First-principles data

* tetragonal Mo₃W₂Al intermetallic [P4/mmm]: PET-OMat-S (machine-learned potential) formation energy -0.02 eV/atom
* Sn2SSeTe2 [P3m1]: BEEF-vdW (remark: doubtful: it relaxed to a cell whose proportions differ from the given one's by over 8%) formation energy -0.18 eV/atom
* monoclinic SnSi₂Ge₂O₉ [C2]: DFT-PBEsol formation energy -2.10 eV/atom
* rhombohedral Zn₂Cd₂S₃Se [R3m]: SCAN+rVV10 formation energy -0.80 eV/atom
* YAuAgAl [F-43m]: revTPSS formation energy -0.53 eV/atom
* tetragonal Sc₂SeI₄ [I4/mmm]: DFT (LDA) formation energy -0.59 eV/atom
* rhombohedral Sr₂NBr [R3m]: DFT (LDA) (remark: doubtful: it includes the strain energy of another functional's geometry) formation energy -1.57 eV/atom
* tetragonal potassium cadmium indium telluride (KCd₂InTe₄) [I4̄2m]: MS1 formation energy -0.52 eV/atom
* orthorhombic ZnHg₃STe₃ [Amm2]: DFT-HSE06 formation energy -0.32 eV/atom
* hexagonal Mo₂CP [P6₃/mmc]: DFT-r2SCAN formation energy -0.21 eV/atom
* orthorhombic Au₂Rb₂Se₃S [Amm2]: r2SCAN+rVV10 (remark: doubtful: it includes the strain energy of another functional's geometry) formation energy -0.71 eV/atom
* tetragonal MoPtNi₂ intermetallic [I4̄m2]: DFT-r2SCAN formation energy -0.17 eV/atom